First-principles data

DFT-r2SCAN gives Ar at the Σ7 (321)[-111] symmetric tilt grain boundary in bcc Mo (substituting for Mo 1.8 Å from the boundary plane, one solute atom per 0.93 nm²) (remark: this method missed its lab check) a dopant or impurity segregation energy, bulk Mo substitutional site as zero (negative if trapped) of -1.50 eV.

r2SCAN+rVV10 predicts that the band of the Mo-Cl stretch of Cl bonded to Mo (mixed with the skeletal bend at Mo bonded to Cl and three O; one mode per cell) at the reacting site after the step O-H* + MoO2Cl2 → O-MoO2Cl* + HCl on Si<sub>0.5</sub>Ge<sub>0.5</sub>(100) surface with OH on the dimer Si and H on the dimer Ge, in a zigzag pattern along each row (1.2 nm² supercell) (remark: one random arrangement of the alloy; the product may have lower forms) has an average length of the bonds undergoing the stretching vibration of 2.253 Å, an axial component of the bond's Cartesian interatomic force constant of 17.1 eV/Å² and a proportion of the band due to the named motion of 77 %.

ωB97M-V/SMD//B3LYP-D4 gives OH⁻-mediated Sn–O bond scission in the SnO<sub>2</sub> model cluster Sn(OH)F<sub>2</sub>-OSn(OH)<sub>3</sub> in water (reactants plus 3 explicit H2O, etchant conc. 1 M, hydrolysis route) (remark: this method missed its lab check; the metal has fewer neighbors than in many solids, so may react far more easily than its film; the metal may hold too few waters; ωB97M-V's barriers on metals are below measured ones; forms with a further bridge, which can be much lower, were left out) a gas-phase ΔE<sub>el</sub> part of the activation Gibbs energy at 25 °C of 39.7 kJ/mol, an implicit solvation contribution to the free energy barrier at 25 °C of 12.1 kJ/mol, a zero-point energy contribution to the Gibbs free energy of activation at 25 °C of 1.1 kJ/mol, a thermal enthalpy contribution to the Gibbs free energy of activation at 25 °C of -1.5 kJ/mol and an entropic component of the activation free energy (−TΔS, 25 °C) of 2.2 kJ/mol.

DFT-PBEsol gives diffusion of the interstitial N along the Σ5 (310)[001] symmetric tilt grain boundary in θ-CuAl2 (remark: not checked against measurements) a migration barrier along [001] of 1.14 eV, a migration barrier along [1-30] of 2.32 eV, a migration barrier along the easiest direction, referenced to bulk of -0.41 eV and a migration barrier in the easiest direction minus the bulk's, plus the segregation energy of -0.56 eV.